| crystal | symmetry | case | functional | remark | result |
|---|---|---|---|---|---|
| PdRhY<sub>2</sub> | Fm-3m | (110) face, film 4.8 angstroms in thickness | r²SCAN+SOC | doubtful: it includes the strain energy of another functional's geometry | surface energy 1.1 J/m² |
| Zn<sub>3</sub>Cd<sub>3</sub>S<sub>4</sub>Se<sub>2</sub> | P1 | neutral Se<sub>S</sub> defect (site 1 of 2), 36-atom supercell | PBEsol+D3 | - | calculated widest gap near the Fermi level 1.254 eV; calculated gap between filled and empty levels 1.254 eV |
| MnGa2O4 | I-4 | neutral Mn vacancy, 35-atom cell | r²SCAN | - | net spin moment of the cell 18 μB; largest spin moment on one atom 4.184 μB |
| YBr3 | R-3 | sheet, 4 layers | r²SCAN+D3(BJ)-ATM | - | ionization energy 7.8 eV |
| Pd3Bi2MnO8 | P-1 | Sn substituting for Bi, 1 in 4 | PBEsol | - | density of states within about 0.4 eV of the Fermi level 0.179 states/eV per atom; spin polarisation near the Fermi level -2.45 %; net spin moment of the cell 5.716 μB; largest spin moment on one atom 2.446 μB |
| ZnCuPt<sub>2</sub> | P4/mmm | neutral V<sub>Pt</sub> defect, 32-atom supercell | OFR2 | - | density of states within about 0.4 eV of the Fermi level 0.555 states/eV per atom |
| Au2Cu3InSn6 | P-3m1 | - | r²SCAN | - | lattice constant a 4.320 Å; lattice constant c 16.00 Å; density 9.062 g/cm³; mean distance to the nearest neighbour 2.693 Å; shortest distance between two atoms 2.612 Å |
| NiZrGeAs | P4/nmm | (100) surface, 3.7 Å film | PBEsol | - | work function 4.1 eV |
| MoSrF<sub>6</sub> | P312 | Ba<sub>Sr</sub> defect, sublattice concentration 1/6 | HSE06 | - | calculated gap between filled and empty levels 2.317 eV; net spin moment of the cell 12 μB; largest spin moment on one atom 1.268 μB |
| WSi | P4/nmm | (110) face, film 11.2 angstroms in thickness | mBEEF | - | work function 4.6 eV |
| GaIn<sub>6</sub>PAs<sub>6</sub> | Imm2 | neutral V<sub>As</sub> defect (site 1 of 6), 28-atom supercell | PBEsol | - | calculated gap between filled and empty levels 0.000 eV |
| Mg8PdAu2 | Immm | (001) surface, 6.2 Å film | PBEsol | - | work function 3.9 eV |
| Y3Co2Sn3 | C2/m | (010) surface, 10.8 Å film | r²SCAN | - | mean distance to the nearest neighbour 2.696 Å; distance between the film's outermost nuclei 9.101 Å; shortest distance between two atoms 2.416 Å |
| Zn<sub>11</sub>CoMg | P-1 | In<sub>Zn</sub> defect (next to 1 Co, 2 Mg and 9 Zn), sublattice concentration 1/22 | r²SCAN | - | density of states within about 0.4 eV of the Fermi level 0.342 states/eV per atom |
| Ir<sub>4</sub>YMg | F-43m | - | OFR2 | - | density of states within about 0.4 eV of the Fermi level 0.802 states/eV per atom |
| TiZr<sub>2</sub>HfS<sub>8</sub> | - | neutral V<sub>S</sub> defect (site 1 of 8) in a sheet, 36-atom supercell | vdW-DF2 | - | work function 5.5 eV |
| YHBrI | - | neutral V<sub>Y</sub> defect in a sheet, 36-atom supercell | PBEsol | doubtful | electron affinity 5.4 eV |
| Ni<sub>4</sub>Co<sub>4</sub>Mn | I4/mmm | (100) face, film 3.7 angstroms in thickness | HSE06 | - | density of states within about 0.2 eV of the Fermi level 0.296 states/eV per atom; spin polarisation near the Fermi level -12.59 %; largest spin moment on one atom 3.924 μB |
| Ta5Pd | Cmmm | - | PET-MAD-S 1.6 (machine-learned potential) | - | bulk modulus 173 GPa |
| Sr<sub>2</sub>CN<sub>2</sub>ClBr | Cm | - | SevenNet-0 (machine-learned potential) | - | shear modulus (Hill average) 13.09 GPa; Young's modulus (Hill average) 35.07 GPa; Poisson's ratio (Hill average) 0.340 |
| ZrBaO<sub>3</sub> | I4/mcm | Re<sub>Zr</sub> defect, sublattice concentration 1/6 | r²SCAN | - | substitution energy 6.5 eV |
| NiCo<sub>5</sub>Fe<sub>6</sub> | P-3m1 | (10-10) face, film 6.9 angstroms in thickness | r²SCAN | - | magnetic moment 2.3 μB per atom |
| Ni3Ge4 | C2/m | - | PBEsol | - | density of states within about 0.4 eV of the Fermi level 0.377 states/eV per atom |
| MoCs<sub>2</sub>OCl<sub>5</sub> | I4mm | (100) face, film 14.3 angstroms in thickness | LDA | - | largest spin moment on one atom 0.786 μB |